Simulation summary

formula, symmetry, theory, result
SrPt2Sb2, "C2/m, No. 12", r2SCAN meta-GGA, unscreened Drude ħω_p 4.58 eV; lowest principal unscreened plasma frequency 4.47 eV; lowest bulk plasmon energy 12.90 eV; solar absorptance of an opaque sample 47 %; light transmittance τv of a 10 nm layer 32 %; energy width ΔE of the hyperbolic window 0.00 eV
ScAgZn11, C2/m, r2SCAN meta-GGA, unscreened Drude ħω_p 5.67 eV; lowest principal unscreened plasma frequency 5.13 eV; lowest bulk plasmon energy 12.16 eV; localized surface plasmon resonance quality factor −ε1/ε2 at 633 nm 0.16; solar absorptance of an opaque sample 32 %; light transmittance τv of a 10 nm layer 16 %
La8Sb3Te4S, R-3m, r2SCAN+rVV10, unscreened Drude ħω_p 2.94 eV; lowest principal unscreened plasma frequency 2.82 eV; lowest bulk plasmon energy 1.39 eV; width of the transparent window on the high-energy side of the plasmon 0.00 eV; solar absorptance of an opaque sample 61 %; light transmittance τv of a 10 nm layer 57 %
CoNi3Ge4, "Pm, No. 6", r2SCAN meta-GGA, unscreened Drude ħω_p 3.90 eV; lowest principal unscreened plasma frequency 2.76 eV; lowest bulk plasmon energy 19.10 eV; solar absorptance of an opaque sample 47 %; light transmittance τv of a 10 nm layer 21 %; energy width ΔE of the hyperbolic window 0.00 eV